formula & space group & system & method & remark & ΔE_sub [eV] \\
\hline
tetragonal HgZnC4N4Se4 & I-4 & B incorporated on the C sublattice, 1/8 substitution & HSE06 & doubtful: it relaxed to a cell whose proportions differ from the given one's by over 8% & 0.81 \\
G-phase MnAl12 & - & Si incorporated on the Mn sublattice, 1/4 substitution & r2SCAN & doubtful & 3.19 \\
cubic KB6 & Pm-3m & Se incorporated on the B sublattice, 1/24 substitution & MS2 & doubtful: it includes the strain energy of another functional's geometry & 0.05 \\
tetragonal Ir3Pt & P4/mmm & Ni incorporated on the Pt sublattice, 1/8 substitution & BEEF-vdW & - & -0.03 \\
orthorhombic ordered InP0.75As0.25 & Pmm2 & S incorporated on the As sublattice, 1/4 substitution & r2SCAN & - & 0.30 \\
Cd3ZnO4 & Pmn21 & Sb substituting for Zn, 1 in 4 & r2SCAN & doubtful: it includes the strain energy of another functional's geometry & 1.36 \\
cubic NbSi & P213 & vanadium incorporated on the Nb sublattice, 1/16 substitution & PBEsol & - & 0.26 \\
monoclinic HgZn2S3 & P21 & Li incorporated on the Hg sublattice, 1/4 substitution & HSE06 & doubtful: it includes the strain energy of another functional's geometry & -0.68 \\
tetragonal Pt3Al & I4/mcm & Pb incorporated on the Al sublattice, 1/8 substitution & LDA & doubtful: it includes the strain energy of another functional's geometry & 2.77 \\
rhombohedral Au6Zn8Sn & R-3 & Ni incorporated on the Zn sublattice (6-fold site), 1/16 substitution & BEEF-vdW & doubtful: it includes the strain energy of another functional's geometry & 0.78 \\
Y3Zr2N4 & P-3m1 & W substituting for Zr, 1 in 8 & optB88-vdW & doubtful: it includes the strain energy of another functional's geometry & 3.66 \\
ZnSiO3 ilmenite & - & Na incorporated on the Zn sublattice, 1/8 substitution & HSE06 & doubtful: it includes the strain energy of another functional's geometry & 2.68 \\
BaNb2O6 & Pbam & Re substituting for Nb, 1 in 8 & HSE06 & - & 5.19 \\
D019 Ti3Sn & P63/mmc & Cd incorporated on the Sn sublattice, 1/6 substitution & AM05 & doubtful: it includes the strain energy of another functional's geometry & 1.30 \\
rhombohedral VMoMnFeAl & R3m & Ga incorporated on the Al sublattice, 1/7 substitution & rMS-RPBEl & doubtful: it includes the strain energy of another functional's geometry & 0.32 \\
tetragonal La4YSe5 & I4/mmm & Cl incorporated on the Se sublattice (next to 6 La), 1/25 substitution & PBEsol & - & 0.61 \\